First-principles data

| Compound | Symmetry | Functional | Result |
|---|---|---|---|
| TiCuAs2 | P4/nmm | r²SCAN | number of electrons in occupied 4p states per As atom 3.7; occupied As 4p band center relative to the Fermi level -4.49 eV |
| Ce₃Sn₅ intermetallic | Cmcm | r²SCAN | number of electrons in occupied 5d states per Ce atom 2.2; occupied Ce 5d band center relative to the Fermi level -2.41 eV; number of electrons in occupied 4f states per Ce atom 1.2; occupied Ce 4f band center relative to the Fermi level -0.53 eV; number of electrons in occupied 5s states per Sn atom 1.4; occupied Sn 5s band center relative to the Fermi level -7.49 eV |
| bismuth manganese fluoride (BiMnF₅) | C2/c | r2SCAN+U | number of electrons in occupied 2p states per F atom 5.7; normalized first moment of the occupied F 2p projected density of states about the VBM -4.12 eV |
| lithium lead cerium bromide (Li₂PbCeBr₈) | P-1 | r2SCAN+rVV10 | number of electrons in occupied 6s states per Pb atom 2.0; normalized first moment of the occupied Pb 6s projected density of states about the VBM -6.35 eV; number of electrons in occupied 6p states per Pb atom 1.3; number of electrons in occupied 5d states per Ce atom 2.0; number of electrons in occupied 4f states per Ce atom 1.0; normalized first moment of the occupied Ce 4f projected density of states about the VBM -1.18 eV |
| Ir₃Zn intermetallic | I4/mmm | r²SCAN | number of electrons in occupied 5d states per Ir atom 8.0; occupied Ir 5d band center relative to the Fermi level -3.34 eV; number of electrons in occupied 3d states per Zn atom 9.9; occupied Zn 3d band center relative to the Fermi level -7.36 eV |
| La₂MgIr₂Al intermetallic | Ibam | r²SCAN | number of electrons in occupied 5d states per La atom 2.2; occupied La 5d band center relative to the Fermi level -2.37 eV; number of electrons in occupied 4f states per La atom 0.2; occupied La 4f band center relative to the Fermi level -1.88 eV; number of electrons in occupied 5d states per Ir atom 8.2; occupied Ir 5d band center relative to the Fermi level -2.62 eV |
| La2Rh3ZnAs4 | P-4m2 | r²SCAN | number of electrons in occupied 3d states per Zn atom 10; occupied Zn 3d band center relative to the Fermi level -7.93 eV; number of electrons in occupied 4s states per As atom 1.6; occupied As 4s band center relative to the Fermi level -11.79 eV; number of electrons in occupied 4p states per As atom 3.6; occupied As 4p band center relative to the Fermi level -4.08 eV |
| Sr4AuZn | P4/mmm | r²SCAN | number of electrons in occupied 5d states per Au atom 9.9; occupied Au 5d band center relative to the Fermi level -4.53 eV; number of electrons in occupied 3d states per Zn atom 10; occupied Zn 3d band center relative to the Fermi level -7.10 eV |
| Li3GaF6 | Pna21 | r²SCAN | number of electrons in occupied 4s states per Ga atom 0.4; normalized first moment of the occupied Ga 4s projected density of states about the VBM -4.60 eV; number of electrons in occupied 4p states per Ga atom 0.6; normalized first moment of the occupied Ga 4p projected density of states about the VBM -2.77 eV; number of electrons in occupied 2p states per F atom 5.7; normalized first moment of the occupied F 2p projected density of states about the VBM -1.29 eV |
| Ca3PtSn3Bi2 | P-62m | r2SCAN+rVV10 | number of electrons in occupied 6s states per Bi atom 1.8; occupied Bi 6s band center relative to the Fermi level -11.18 eV; number of electrons in occupied 6p states per Bi atom 4.1; occupied Bi 6p band center relative to the Fermi level -2.68 eV |
| Rh2SnSi | Pmmn | r²SCAN | number of electrons in occupied 4d states per Rh atom 8.4; occupied Rh 4d band center relative to the Fermi level -3.11 eV; number of electrons in occupied 5s states per Sn atom 1.4; occupied Sn 5s band center relative to the Fermi level -7.69 eV; number of electrons in occupied 5p states per Sn atom 2.4; occupied Sn 5p band center relative to the Fermi level -3.51 eV |
| CsCd(SCN)3 | P21/c | r²SCAN | number of electrons in occupied 2p states per N atom 3.8; normalized first moment of the occupied N 2p projected density of states about the VBM -3.21 eV; number of electrons in occupied 3p states per S atom 4.3; normalized first moment of the occupied S 3p projected density of states about the VBM -2.00 eV |
| Sc₁₁Ag₄Al₉ intermetallic | Cmmm | r²SCAN | number of electrons in occupied 3d states per Sc atom 1.9; occupied Sc 3d band center relative to the Fermi level -1.80 eV; number of electrons in occupied 4d states per Ag atom 9.7; occupied Ag 4d band center relative to the Fermi level -5.98 eV; number of electrons in occupied 3p states per Al atom 2.5; occupied Al 3p band center relative to the Fermi level -2.54 eV |
| La₂Pt₄ZnGa₃ intermetallic | P-4m2 | r²SCAN | number of electrons in occupied 3d states per Zn atom 10; occupied Zn 3d band center relative to the Fermi level -7.42 eV; number of electrons in occupied 4s states per Ga atom 1.2; occupied Ga 4s band center relative to the Fermi level -6.93 eV; number of electrons in occupied 4p states per Ga atom 2.2; occupied Ga 4p band center relative to the Fermi level -3.35 eV |
| FeCo₇Ni₂ intermetallic | P-1 | r²SCAN | number of electrons in occupied 3d states per Fe atom 6.7; occupied Fe 3d band center relative to the Fermi level -3.14 eV; number of electrons in occupied 3d states per Co atom 7.8; occupied Co 3d band center relative to the Fermi level -2.89 eV; number of electrons in occupied 3d states per Ni atom 8.8; occupied Ni 3d band center relative to the Fermi level -2.42 eV |
| magnesium antimonide (Mg₃Sb₂) | Fdd2 | r2SCAN+rVV10 | number of electrons in occupied 5s states per Sb atom 1.8; normalized first moment of the occupied Sb 5s projected density of states about the VBM -9.20 eV; number of electrons in occupied 5p states per Sb atom 4.9; normalized first moment of the occupied Sb 5p projected density of states about the VBM -2.26 eV |
| MgIr₂Al intermetallic | P4/mmm | r²SCAN | number of electrons in occupied 5d states per Ir atom 8.4; occupied Ir 5d band center relative to the Fermi level -2.55 eV; number of electrons in occupied 3p states per Al atom 2.3; occupied Al 3p band center relative to the Fermi level -4.29 eV |
| ScVN2 | P63/mmc | r²SCAN | number of electrons in occupied 3d states per Sc atom 1.5; normalized first moment of the occupied Sc 3d projected density of states about the VBM -4.85 eV; number of electrons in occupied 3d states per V atom 3.5; normalized first moment of the occupied V 3d projected density of states about the VBM -3.38 eV; number of electrons in occupied 2p states per N atom 4.1; normalized first moment of the occupied N 2p projected density of states about the VBM -5.18 eV |
| Cr₂Ti₃Nb(PO₄)₆ | P1 | r2SCAN+U | number of electrons in occupied 3p states per P atom 1.0; normalized first moment of the occupied P 3p projected density of states about the VBM -7.76 eV; number of electrons in occupied 2p states per O atom 5.0; normalized first moment of the occupied O 2p projected density of states about the VBM -5.56 eV |
| La₃MgCo₈ intermetallic | P3m1 | r²SCAN | number of electrons in occupied 5d states per La atom 2.8; occupied La 5d band center relative to the Fermi level -2.50 eV; number of electrons in occupied 4f states per La atom 0.3; occupied La 4f band center relative to the Fermi level -1.64 eV; number of electrons in occupied 3d states per Co atom 7.8; occupied Co 3d band center relative to the Fermi level -2.32 eV |
| Ta₂Ga₃ intermetallic | C2/m | r²SCAN | number of electrons in occupied 5d states per Ta atom 4.1; occupied Ta 5d band center relative to the Fermi level -2.17 eV; number of electrons in occupied 4s states per Ga atom 1.0; occupied Ga 4s band center relative to the Fermi level -6.67 eV; number of electrons in occupied 4p states per Ga atom 2.1; occupied Ga 4p band center relative to the Fermi level -3.77 eV |
| Pd₂PtGa intermetallic | P4/mmm | r²SCAN | number of electrons in occupied 4p states per Ga atom 2.0; occupied Ga 4p band center relative to the Fermi level -4.19 eV |
| calcium nickel arsenide (CaNi₃As₂) | C2/m | r²SCAN | number of electrons in occupied 3d states per Ni atom 8.9; occupied Ni 3d band center relative to the Fermi level -2.05 eV; number of electrons in occupied 4s states per As atom 1.7; occupied As 4s band center relative to the Fermi level -12.16 eV; number of electrons in occupied 4p states per As atom 4.1; occupied As 4p band center relative to the Fermi level -4.45 eV |
| La₄IrTeSe₂ | P2/m | r2SCAN+rVV10 | number of electrons in occupied 5s states per Te atom 1.5; occupied Te 5s band center relative to the Fermi level -11.96 eV; number of electrons in occupied 5p states per Te atom 4.3; occupied Te 5p band center relative to the Fermi level -3.71 eV; number of electrons in occupied 4p states per Se atom 4.5; occupied Se 4p band center relative to the Fermi level -3.93 eV |
| V5WRh2 | Amm2 | r²SCAN | number of electrons in occupied 3d states per V atom 3.9; occupied V 3d band center relative to the Fermi level -2.03 eV; number of electrons in occupied 5d states per W atom 5.2; occupied W 5d band center relative to the Fermi level -2.61 eV; number of electrons in occupied 4d states per Rh atom 8.2; occupied Rh 4d band center relative to the Fermi level -3.80 eV |
| BaCa₂Ag₄ intermetallic | Immm | r²SCAN | number of electrons in occupied 5p states per Ba atom 6.0; occupied Ba 5p band center relative to the Fermi level -14.10 eV; number of electrons in occupied 4d states per Ag atom 9.9; occupied Ag 4d band center relative to the Fermi level -5.00 eV |
| MoIr₅Ga₄ intermetallic | P4/mmm | r²SCAN | number of electrons in occupied 4p states per Ga atom 2.2; occupied Ga 4p band center relative to the Fermi level -5.37 eV |
| C₁₀H₁₀F₂N₆O₆ | P2₁/c | r2SCAN+rVV10 | number of electrons in occupied 2p states per N atom 3.8; normalized first moment of the occupied N 2p projected density of states about the VBM -5.80 eV; number of electrons in occupied 2p states per F atom 5.2; normalized first moment of the occupied F 2p projected density of states about the VBM -6.21 eV |
| K₃Sc(IO₃)₆ | P-1 | r²SCAN | number of electrons in occupied 3p states per K atom 6.0; normalized first moment of the occupied K 3p projected density of states about the VBM -10.96 eV; number of electrons in occupied 3d states per Sc atom 1.1; normalized first moment of the occupied Sc 3d projected density of states about the VBM -3.04 eV; number of electrons in occupied 5p states per I atom 2.2; normalized first moment of the occupied I 5p projected density of states about the VBM -4.97 eV |
| Ba₃Pt₂ intermetallic | R-3m | r2SCAN+rVV10 | number of electrons in occupied 5p states per Ba atom 6.0; occupied Ba 5p band center relative to the Fermi level -13.89 eV; number of electrons in occupied 5d states per Pt atom 9.5; occupied Pt 5d band center relative to the Fermi level -2.72 eV |
| CuPtCl4 | C2/c | r2SCAN+U+rVV10 | number of electrons in occupied 3d states per Cu atom 9.4; normalized first moment of the occupied Cu 3d projected density of states about the VBM -4.10 eV; number of electrons in occupied 5d states per Pt atom 8.6; normalized first moment of the occupied Pt 5d projected density of states about the VBM -1.78 eV; number of electrons in occupied 3p states per Cl atom 5.4; normalized first moment of the occupied Cl 3p projected density of states about the VBM -3.40 eV |
| silver aluminum antimonide (Ag₆AlSb) | P4/mmm | r²SCAN | number of electrons in occupied 5p states per Sb atom 3.9; occupied Sb 5p band center relative to the Fermi level -3.36 eV |